formula & symmetry & system & functional & remark & result \\
\hline
Ti4CrBi2 (210) & I4/mcm, tetragonal & - & r²SCAN & - & surface energy 1.27 J m⁻² \\
YAl & Cmcm, orthorhombic & neutral aluminum vacancy defect, μ_Al at the Al-rich limit & r2SCAN+rVV10 & - & formation energy E_f 1.99 eV \\
Sn2Te3 (0001) & R-3m, rhombohedral & - & the study of adsorption in HSE06+D4 (starting from r2SCAN+rVV10's structures) & - & adsorption energy of hydrogen from HSE06 with the D4 dispersion correction 0.66 eV \\
Na5GaGe2 & P2_1/m, monoclinic & - & r²SCAN & - & mass density 2.62 g/cm³; signed distance to the hull of all other phases (positive above) -32 meV/atom; cohesive energy Ec 2.20 eV/atom \\
BaPt2Al & Pnma, orthorhombic & - & r²SCAN & - & volume per atom 21.8 Å³/atom \\
Y5GaSe5 & C2/m, monoclinic & neutral yttrium vacancy defect & r²SCAN & - & vacancy-induced change in total magnetic moment 0.00 μ_B \\
molybdenum dinitride & P-6m2, hexagonal & - & r²SCAN & - & magnetic moment per atom 0.00 μB per atom \\
NaGeSbO5 (110) & C2/c, monoclinic & - & r²SCAN & - & surface energy 1.25 J m⁻² \\
MgInAlTe4 & I-4 & - & r2SCAN+rVV10 & - & shear modulus 16 GPa; modulus of elasticity 41 GPa \\
Ta2PtSe6 & P-31m, trigonal & - & r2SCAN+D4 & - & mass density 8.17 g/cm³; signed distance to the hull of all other phases (positive above) 151 meV/atom; N(EF) 0.37 per eV per atom \\
Co8Ni23Ag & P4/mmm, tetragonal & - & r²SCAN & - & mass density 9.21 g/cm³; signed distance to the hull of all other phases (positive above) 69 meV/atom; cohesive energy Ec 4.56 eV/atom; N(EF) 1.02 per eV per atom \\
cesium zirconate & Cmcm, orthorhombic & - & r2SCAN (on a learned potential's structures, which DFT didn't relax again where its forces were small, with any size correction from that potential's own relaxations) & here with no correction for the supercell's size & copper interstitial migration energy along the most favorable pathway 1.061 eV \\
MgV4O10 & P-1, triclinic & - & r²SCAN & - & formation energy from the elements -2.63 eV/atom \\
Ti8Nb2Os & C2/m, monoclinic & - & r²SCAN & - & calculated band gap Eg 0.00 eV \\
La8Sc7IrO24 & P-1 & - & HSE06 & - & volume per atom 13.1 Å³/atom \\
BiAl72O72N23 & P3m1, trigonal & - & r²SCAN & - & formation energy from the elements -2.71 eV/atom \\